Computed values

Crystal & Symmetry & Case & Method & Remark & Surface energy per unit area [J/m^2] \\
\hline
trigonal Al2MoNb3C2(11-20) surface & P3m1 & 4.6 Å slab & HSE06 & doubtful: it includes the strain energy of another functional's geometry & 2.70 \\
monoclinic CsH2N(010) surface & P21/m & 10.4 Å slab & r2SCAN & - & 0.17 \\
hexagonal Bi2SnZr6(10-10) surface & P-62m & 6.7 Å slab & SOGGA & doubtful: it includes the strain energy of another functional's geometry & 1.53 \\
rhombohedral Al2CoTi(11-20) surface & R-3m & 8.3 Å slab & PBEsol & - & 1.70 \\
tetragonal ZnPt2Rh(100) surface & I4/mmm & 5.8 Å slab & PBEsol & - & 2.11 \\
KRuTeO6 & P312 & (11-20) surface, 5.2 Å film & r2SCAN & not the ground state & 0.51 \\
orthorhombic LaBaSi2(100) surface & Cmcm & 4.6 Å slab & HSE06 & doubtful: it includes the strain energy of another functional's geometry & 0.89 \\
tetragonal Cs3H2F(110) surface & I4/mmm & 6.1 Å slab & WC & doubtful: it includes the strain energy of another functional's geometry & 0.09 \\